Computed values

formula, system, method, "distance from the Cd atom to its nearest neighbour, Ge (charge -1) [Å]", displacement of the Cd atom from the lattice site (charge -1) [Å], "distance from the Cd atom to its nearest neighbour, Ge (charge -2) [Å]", displacement of the Cd atom from the lattice site (charge -2) [Å]
Ge, substitutional Cd, r²SCAN, 2.49, 0.02, 2.48, 0.03